Computed values

1. Ag2 Cu1 Sn2 in C2/m: PBEsol mean distance from the Sn site to its 12 nearest neighbours 3.046 Å